Simulation summary

r2SCAN meta-GGA predicts that Y2ZrIr2 (Immm) has a N(EF) of 0.73 per eV per atom.
r2SCAN meta-GGA gives HfNbMo6 (Amm2) a N(EF) of 0.54 per eV per atom.
r2SCAN meta-GGA predicts that ScHf2NbC4 (P2/m) has a N(EF) of 0.13 per eV per atom.
r2SCAN meta-GGA predicts that CoMn2Te4 (Fd-3m) has a N(EF) of 0.46 per eV per atom.
r2SCAN meta-GGA predicts that Ba2CuAu2 (C2/m) has a N(EF) of 0.54 per eV per atom.
r2SCAN meta-GGA predicts that Ce3NiGe2 (Pnma) has a N(EF) of 0.83 per eV per atom.
r2SCAN+rVV10 gives HgAuUTe3 (Cmcm) a N(EF) of 0.31 per eV per atom.
r2SCAN meta-GGA gives YMg3Co8 (R3m) a N(EF) of 0.78 per eV per atom.
r2SCAN+rVV10 gives NiPdNbTe3 (P21/m) a N(EF) of 0.46 per eV per atom.
r2SCAN meta-GGA gives Ca2Ni4RuGe3 (P-4m2) a N(EF) of 0.58 per eV per atom.
r2SCAN meta-GGA gives Ba2Au3In5 (Ibam) a N(EF) of 0.50 per eV per atom.
r2SCAN meta-GGA gives BaZr2As2O (P4/mmm) a N(EF) of 0.41 per eV per atom.
r2SCAN meta-GGA gives RaHgF5 (Immm) a N(EF) of 0.24 per eV per atom.
r2SCAN meta-GGA predicts that Hf4N (Pm-3m) has a N(EF) of 0.86 per eV per atom.
r2SCAN meta-GGA predicts that Ti2MnRh2CuAl2 (P-4m2) has a N(EF) of 0.31 per eV per atom.
r2SCAN meta-GGA gives Y6Zn5Ge (Cmmm) a N(EF) of 0.80 per eV per atom.